{"compound": "a single Al adatom on Ta(110) under 1.5% of biaxial tension", "method": "DFT (PBEsol)", "remark": "not checked against measurements", "hopping diffusion barrier in the easiest direction [eV]": 0.455}
{"compound": "reaction Co(acac)3* → Co(CH3C(O)CHC(CH2)O)(acac)2* + H* on Co/Si-terminated CoSi(100) precovered with 1.9 N(CH3)2 per nm²", "system": "1.56 nm² cell, acac: acetylacetonate", "method": "harmonic transition-state theory on r²SCAN+rVV10//rev-vdW-DF2", "remark": "the same calculation in rev-vdW-DF2 missed its lab check on clean surfaces' barriers; the energy of spin polarization is rev-vdW-DF2's; any barrier to entering the layer is left out; the slab's lower magnetic state isn't used; may be too fast, as any rise to the separated fragments isn't counted", "log10 of the reaction probability per collision from the gas (300 °C, if the layer doesn't block it)": -0.5}
{"compound": "adsorbed H atom on Ti5Si3(0001) with mixed Si–Ti termination", "system": "H coverage 10.4 atoms/nm² (5 per cell), most weakly bound adatom at its most stable site, the rest staying adsorbed", "method": "rev-vdW-DF2", "vibrational frequency of H in the fixed host (lowest of three modes) [cm⁻¹]": 599, "vibrational frequency of H in the fixed host (middle of three modes) [cm⁻¹]": 759, "vibrational frequency of H in the fixed host (highest of three modes) [cm⁻¹]": 1364}
{"compound": "rock-salt ZnO with 8.33% Ga substitution and 4.17% compensating cation vacancies (both per cation site)", "system": "zero external stress, random alloy modelled by one Zn42Ga4O48 SQS", "method": "r²SCAN+rVV10", "effective coordination number of Zn": 5.9, "mean bond length of Zn [Å]": 2.121, "effective coordination number of Ga": 5.9, "mean bond length of Ga [Å]": 2.002, "effective coordination number of O": 5.6, "mean bond length of O [Å]": 2.107}
{"compound": "bare Ir(111)", "system": "band of the bend of SiH bonded to Cl and two Ir (the higher in wavenumber of 2 such; one mode per cell) at the reacting site before the step SiH2Cl* → SiH2* + Cl* (earlier: SiH2Cl2 dissociates at its bond to Cl), 1.0 nm² cell", "method": "r²SCAN+rVV10", "remark": "not checked against measurements; one H had left the Si atom beforehand, which the equation doesn't show", "infrared intensity (per cell, field normal to the surface) [km/mol]": 12}
{"compound": "monoclinic HfO2", "space_group": "P2_1/c, #14", "system": "Lu–Ti defect pair (Lu_Hf–Ti_Hf), charge +2, spin 3/2, about C1 symmetry, nucleus: O with 3 Hf at 2.03 to 2.19 Å, 4.03 Å from the atom with the most spin", "method": "HSE06 hybrid DFT", "principal ¹⁷O hyperfine value (smallest in size) [MHz]": -0.07, "principal ¹⁷O hyperfine value (middle in size) [MHz]": -1.25, "principal ¹⁷O hyperfine value (largest in size) [MHz]": -14.1, "core-polarization part of the isotropic ¹⁷O hyperfine coupling [MHz]": 4.18}
{"compound": "β-Si3N4", "system": "B–Ti defect pair (B_Si–Ti_Si), ground-state configuration in each charge state", "method": "r2SCAN meta-GGA", "remark": "the pair may not be bound; not checked against measurements", "transition level above valence band (-1/-2) [eV]": 3.66, "pressure coefficient of the transition level's height above the valence band (-1/-2) [meV/GPa]": 18, "pressure coefficient of the transition level's depth below the conduction band (-1/-2) [meV/GPa]": -4}
{"compound": "hydroxylated α-Al2O3(0001), with 15.3 bridging OH per nm²", "system": "band of the Al-O stretch of OH bonded to two Al and Ru (2 modes per cell) at the reacting site after the step Ru(dmbd)(CO)3 → Ru(dmbd)(CO)2* + CO (dmbd = 2,3-dimethylbutadiene), 1.4 nm² cell", "method": "DFT (PBEsol)", "remark": "such values missed their lab check in r2SCAN+rVV10; the product may have lower forms", "harmonic wavenumber (intensity-weighted mean) [cm-1]": 585}
{"compound": "wurtzite GaN", "space_group": "P63mc", "system": "Mg on Ga's site next to Si on Ga's site, charge 0", "method": "r2SCAN meta-GGA", "remark": "such values missed their lab check", "initial-state N 1s binding-energy shift from the perfect crystal (one atom 1.1 Å from the defect's centre) [eV]": -0.30, "initial-state N 1s binding-energy shift from the perfect crystal (mean over 2 atoms 2.4 Å from the defect's centre) [eV]": 0.40, "initial-state N 1s binding-energy shift from the perfect crystal (one atom 2.6 Å from the defect's centre, the lower in value of 2 sorts there) [eV]": -0.82, "initial-state N 1s binding-energy shift from the perfect crystal (one atom 2.6 Å from the defect's centre, the higher in value of 2 sorts there) [eV]": -0.76, "initial-state N 1s binding-energy shift from the perfect crystal (one atom 3.2 Å from the defect's centre) [eV]": 0.41, "initial-state N 1s binding-energy shift from the perfect crystal (one atom 3.5 Å from the defect's centre) [eV]": -0.81}
{"compound": "MoSi2", "space_group": "I4/mmm", "system": "S migration by the interstitial mechanism, in the fastest direction, within the (001) plane", "method": "RPBE + harmonic transition-state theory on rescaled r²SCAN geometries and vibrations", "remark": "not checked against measurements; most of the impurity would be trapped at vacancies, so a measured diffusivity would be lower", "log10 of the diffusivity in m²/s (100 °C)": -19.2, "log10 of the diffusivity in m²/s (400 °C)": -13.7, "log10 of the diffusivity in m²/s (800 °C)": -11.2, "activation energy of diffusion (Arrhenius slope at 400 °C) [eV]": 0.91, "log10 of the diffusion prefactor D0 in m²/s (400 °C)": -6.9}
{"compound": "H at an interstitial site in amorphous In-Sn oxide (In:Sn = 5:1 at. ratio)", "system": "simulation cell of 155 atoms, sample ID 1, Fermi level at the conduction band bottom, energies vs. ½H2", "method": "HISS", "remark": "a learned potential made the glass; the activation energy is too high, to judge by measurements on In-Ga-Zn oxides", "lowest formation energy plus long-range migration barrier (charge +1) [eV]": 0.14}
{"compound": "amorphous Al2O3 on amorphous SiO2", "system": "O atom (bonded to 3 Al at 1.71 to 1.87 Å; 1.8 Å from the defect's centre; 1.5 Å into the amorphous Al2O3 from the interface) at an O vacancy with added 2 H (charge 0; 2.2 Å into the amorphous Al2O3 from the interface) in a stack", "method": "r²SCAN ΔSCF on HSE06 geometries", "remark": "atoms' shifts narrowly missed their lab check; one small model of the interface", "core-level O 1s binding-energy shift (relative to the mean line inside the amorphous Al2O3 without the defect) [eV]": -0.21}